formula & symmetry & system & theory & remark & result \\
\hline
C$_{3}$NbTaTi & No. 156 & - & PBE & - & N(E) within ~0.2 eV of E$_{F}$ 0.315 states/eV per atom \\
NiCoPtAl3 & P4mm & - & vdW-DF2 & - & N(E) within ~0.2 eV of E$_{F}$ 0.490 states/eV per atom \\
ordered Ta$_{3}$Ge$_{0.5}$Si$_{0.5}$ & No. 200 & -2% isotropic strain within the (001) plane & PBEsol & - & N(E) within ~0.2 eV of E$_{F}$ 0.979 states/eV per atom; elastic strain energy 17.65 meV per atom; mean in-plane stress (negative in compression) -8.890 GPa \\
ordered Sn$_{0.3}$Ge$_{0.4}$Si$_{0.3}$ & No. 8 & -3% biaxial (001) strain at constant perpendicular cell length & PBEsol & - & N(E) within ~0.2 eV of E$_{F}$ 0.119 states/eV per atom; elastic strain energy 23.04 meV per atom; mean in-plane stress (negative in compression) -5.035 GPa \\
Ir$_{5}$Ru & No. 12 & - & r2SCAN & - & N(E) within ~0.2 eV of E$_{F}$ 0.821 states/eV per atom \\
AlN$_{4}$Ti$_{3}$ & No. 221 & - & PBEsol & - & N(E) within ~0.2 eV of E$_{F}$ 0.364 states/eV per atom; VRH shear modulus G 186.5 GPa; Young's modulus (Voigt–Reuss–Hill average) 459.8 GPa; C11 547.4 GPa; C12 155.8 GPa; C44 180.6 GPa \\
Fe2Pd & I4/mmm & - & PBE & - & N(E) within ~0.2 eV of E$_{F}$ 0.802 states/eV per atom; mean Fermi velocity ⟨v$_{F}$⟩ 3.513 10⁵ m/s; DOS spin polarization near E$_{F}$ -59.39 %; largest local spin magnetic moment μ$_{spin}$ 2.719 μB \\
Sr2RuTaO6 & P4/mmm & - & SCAN & - & N(E) within ~0.2 eV of E$_{F}$ 0.182 states/eV per atom; DOS spin polarization near E$_{F}$ -84.23 %; largest local spin magnetic moment μ$_{spin}$ 0.819 μB \\
Co$_{2}$Ge$_{3}$Pt$_{4}$ & No. 38 & +1% biaxial (001) strain at constant perpendicular cell length & PBE & - & N(E) within ~0.2 eV of E$_{F}$ 0.644 states/eV per atom; DOS spin polarization near E$_{F}$ -44.51 %; largest local spin magnetic moment μ$_{spin}$ 0.859 μB; elastic strain energy 2.936 meV per atom; mean in-plane stress (negative in compression) 3.366 GPa \\
B1 CdO & - & - & optB88-vdW & - & N(E) within ~0.2 eV of E$_{F}$ 0.041 states/eV per atom; VRH shear modulus G 52.52 GPa; Young's modulus (Voigt–Reuss–Hill average) 139.6 GPa; ΔE relative to the ZB phase -93.14 meV per atom; polycrystalline Poisson's ratio ν (Hill average) 0.329; speed of sound (longitudinal, polycrystalline) 5.107 km/s \\
NiAsS3 & - & sheet, on the lattice of NiPS3 & PBEsol & - & N(E) within ~0.2 eV of E$_{F}$ 0.708 states/eV per atom; DOS spin polarization near E$_{F}$ 25.80 %; largest local spin magnetic moment μ$_{spin}$ 0.414 μB \\
ordered Ta$_{0.5}$Nb$_{0.5}$W & No. 216 & external pressure of 3 GPa & PBE & - & N(E) within ~0.2 eV of E$_{F}$ 0.686 states/eV per atom; mean Fermi velocity ⟨v$_{F}$⟩ 6.925 10⁵ m/s \\
L12 Cu3Ag & Pm-3m & - & r2SCAN & - & N(E) within ~0.2 eV of E$_{F}$ 0.270 states/eV per atom \\
CuZn & No. 166 & +2.25% biaxial (0001) strain at constant perpendicular cell length & PBEsol & - & N(E) within ~0.2 eV of E$_{F}$ 0.281 states/eV per atom; mean in-plane stress (negative in compression) 6.100 GPa \\
NbTe2 & - & sheet, +2.4% biaxial strain in its plane & PBEsol+SOC & - & N(E) within ~0.2 eV of E$_{F}$ 1.018 states/eV per atom \\
NbTe$_{4}$W & No. 187 & - & r2SCAN+rVV10 & - & N(E) within ~0.2 eV of E$_{F}$ 0.526 states/eV per atom \\
SnTi$_{3}$ & No. 221 & - & PBE & - & N(E) within ~0.2 eV of E$_{F}$ 1.424 states/eV per atom; mean Fermi velocity ⟨v$_{F}$⟩ 1.841 10⁵ m/s; VRH shear modulus G 37.87 GPa; Young's modulus (Voigt–Reuss–Hill average) 102.2 GPa; C11 126.3 GPa; C12 107.2 GPa \\
CoFe$_{2}$Ni & No. 10 & - & LDA & - & N(E) within ~0.2 eV of E$_{F}$ 1.163 states/eV per atom; mean Fermi velocity ⟨v$_{F}$⟩ 2.419 10⁵ m/s; DOS spin polarization near E$_{F}$ -48.36 %; largest local spin magnetic moment μ$_{spin}$ 2.396 μB \\
Cl$_{2}$Ti & No. 164 & external pressure of 0.5 GPa & LDA & - & N(E) within ~0.2 eV of E$_{F}$ 0.664 states/eV per atom; largest local spin magnetic moment μ$_{spin}$ 0.000 μB \\
CuZnS2 & C2/m & - & LDA (VWN) & - & N(E) within ~0.2 eV of E$_{F}$ 0.320 states/eV per atom; mean Fermi velocity ⟨v$_{F}$⟩ 5.903 10⁵ m/s \\
Cu$_{3}$O$_{4}$Zn & No. 221 & - & PBEsol & - & N(E) within ~0.2 eV of E$_{F}$ 0.566 states/eV per atom \\
ordered TiSe$_{0.5}$S$_{0.5}$ & No. 44 & -1.5% isotropic strain within the (100) plane & r2SCAN+SOC & doubtful & N(E) within ~0.2 eV of E$_{F}$ 0.168 states/eV per atom \\
BiCoO3 & P4mm & at 5 GPa & PBEsol & doubtful & N(E) within ~0.2 eV of E$_{F}$ 0.504 states/eV per atom \\
hexagonal WC & P-6m2 & - & PBE & - & N(E) within ~0.2 eV of E$_{F}$ 0.143 states/eV per atom \\
ordered Ta$_{0.5}$Nb$_{0.5}$Mo$_{3}$ & No. 123 & - & PW91 & - & N(E) within ~0.2 eV of E$_{F}$ 0.766 states/eV per atom \\
AgCu2Co & P-6m2 & - & r2SCAN & - & N(E) within ~0.2 eV of E$_{F}$ 0.532 states/eV per atom; mean Fermi velocity ⟨v$_{F}$⟩ 5.401 10⁵ m/s; DOS spin polarization near E$_{F}$ -42.59 %; largest local spin magnetic moment μ$_{spin}$ 1.947 μB \\
PdPt$_{3}$Si$_{4}$ & No. 38 & +2% uniaxial deformation along [010], cell otherwise fixed & PBE & doubtful & N(E) within ~0.2 eV of E$_{F}$ 0.148 states/eV per atom \\
CuO$_{2}$Sn & No. 99 & -1% uniaxial deformation along [100] & r2SCAN+D3(BJ) & - & N(E) within ~0.2 eV of E$_{F}$ 0.363 states/eV per atom; mean Fermi velocity ⟨v$_{F}$⟩ 3.880 10⁵ m/s \\
Cd$_{3}$Pt$_{3}$Sn$_{2}$ & No. 25 & +1% isotropic strain within the (001) plane & PBE & doubtful & N(E) within ~0.2 eV of E$_{F}$ 0.356 states/eV per atom \\
Ni2AgSn & Fm-3m & +3% uniaxial strain along [111] & WC & - & N(E) within ~0.2 eV of E$_{F}$ 0.553 states/eV per atom; mean Fermi velocity ⟨v$_{F}$⟩ 6.250 10⁵ m/s \\
ordered ZrS$_{1.5}$Te$_{0.5}$ & No. 156 & cell parameters taken from Mo$_{2}$S$_{3}$Te & r2SCAN+rVV10 & - & N(E) within ~0.2 eV of E$_{F}$ 0.790 states/eV per atom \\
FPW & No. 187 & - & LDA & - & N(E) within ~0.2 eV of E$_{F}$ 0.893 states/eV per atom \\